Computed values

At the r²SCAN level, a LaCd2(0001) slab (P6/mmm) shows a surface energy σ of 0.9 J m⁻².
At the r²SCAN level, Hf2TaC (P4/nmm) shows an enthalpy of formation of -0.5 eV per atom.
At the G₀W₀@r2SCAN (with r2SCAN's spin-orbit coupling added) level, Cd2TeSe (P-4m2) shows a calculated G0W0+SOC direct band gap of 1.30 eV and a calculated direct QP gap minus fundamental QP gap (G_0W_0, SOC included) of 0.00 eV.
At the HSE level, Pb5HfO8 (P2/m) shows a calculated band-gap energy of 2.6 eV.
At the r²SCAN level, Ca3Pd2Zn9 (Immm) shows a volume of 18 A^3/atom.
According to r2SCANh, LiAgBeAl2S5 (P21) has a net magnetic moment μ of 0.0 μB per atom.
At the DD-r2SCANH level, Al(N3)3 (R-3) shows a DD-r2SCANH minimum direct gap minus fundamental gap of 0.52 eV.
At the r²SCAN level, Mn2Ni3Ga (C2/m) shows a net magnetic moment μ of 1.6 μB per atom.
At the r²SCAN level, AlB2-type NbB2 (P6/mmm) shows a ρ_calc of 6.87 g/cm³, an E_compound − E_competing phases of 2 meV atom⁻¹, a cohesive energy Ec of 7.03 eV per atom and a total DOS at the Fermi energy of 0.33 per eV per atom. As measured, it has a density of 7 g/cm³ (ε, hexagonal, theoretical density from lattice) and a cohesive energy of 480.3 kcal/mol (derived from formation enthalpy at 298 K).
At the GGA-PBEsol level, NiPd5Tl2H (P4/mmm) shows a ρ_calc of 13.03 g/cm³, an E_compound − E_competing phases of 68 meV atom⁻¹ and a total DOS at the Fermi energy of 0.60 per eV per atom.
According to r²SCAN, MgVCr2C2 (P63/mmc) has a maximum atomic magnetic moment μ_max of 1.65 Bohr magnetons, a spontaneous magnetization of 0.00 T, a magnitude of the spin polarization at the Fermi level of 0.00 % and an energy of the lowest non-ferromagnetic order relative to the ferromagnetic state of -6 meV per magnetic atom.
According to r2SCAN+rVV10, Al3CO2 (P3) (non-spin-polarized) has an enthalpy of formation of -1.8 eV per atom.
According to r²SCAN, Mn4Co3Ge (P-6m2) has a volume of 13 A^3/atom.
At the r²SCAN level, BaNi2C2 (Cmmm) shows an enthalpy of formation of 0.0 eV per atom.
At the r2SCAN+DMFT at 600 K with J = 0.4 eV and a fixed double counting level, CoTiN (P4/nmm) (j: 0.4, double counting: fixed, bands: r2scan, kelvin: 600) shows a minimum of the magnetic-ion character at the VBM and at the CBM (DMFT, 0 if gapless or if the gap is set by a wide band) of 0.00 %.
According to r²SCAN, Ta4Pt5Ge5 (I-4) has a ρ_calc of 12.69 g/cm³, an E_compound − E_competing phases of -3 meV atom⁻¹ and a cohesive energy Ec of 6.19 eV per atom.
At the r2SCAN+DMFT at 600 K, paramagnetic level, YMoN2 (Pnma) shows a DMFT mass enhancement of 1.07, a Sommerfeld parameter γ per f.u. in dynamical mean-field theory (DMFT) of 0.6 mJ/(mol K²), an instantaneous local moment from dynamical mean-field theory of 1.68 Bohr magnetons, a long-time μ_loc (DMFT) of 0.05 Bohr magnetons and an energy gap from paramagnetic DMFT of 0.0 eV.
According to r²SCAN, AlMo3N5 (Pmn21) has a volume of 10 A^3/atom.
According to r2SCAN+rVV10, Pd5Te4 (C2/m) has an enthalpy of formation of -0.2 eV per atom.
At the r2SCAN+rVV10 level, ZrSi2S6 (C2/c) shows a volume of 29 A^3/atom.
According to r2SCAN+U, KFeO2 (Cc) has a net magnetic moment μ of 0.0 μB per atom.
At the r²SCAN level, rutile GeO2 (P42/mnm) shows a ρ_calc of 6.22 g/cm³ and a cohesive energy Ec of 5.00 eV per atom. As measured, it has a density of 6.26 g/cm³ (rutile, X-ray) and a cohesive energy of 4.9919 eV per atom (tetragonal, 0 K).
At the r2SCAN+U+rVV10 level, NiSc2SbO6 (R3) shows a volume of 12 A^3/atom.
At the r2SCAN+rVV10 level, Zn3AlAs3 (P-4m2) shows an enthalpy of formation of -0.3 eV per atom.